Calculated properties

With r2SCAN on r2SCAN+rVV10 geometries, we obtain for a free-standing ZrO$_{2}$ slab (parent phase: monoclinic P21/c, orientation: ($\bar{1}$11), cation layers: 6) (both faces carrying 2 H$_{2}$O each, La-doped (2 La for Zr, 1 V_O) per 44 Å² cell, dopants in the middle of the film) (remark: not checked against measurements; sensitive to the arrangement of H) a magnitude of the change in the vacuum-level step ΔE$_{vac}$ due to doping of 0.32 eV.